Calculated properties

## Mo$_2$PbTl$_2$O$_8$ (R$\bar{3}$m)
PBEsol+U results
calculated minimum direct band gap: 3.427 eV

## ScBr$_2$I (C2/m), +2.4% biaxial strain parallel to (001)
r²SCAN results
calculated minimum direct band gap: 3.075 eV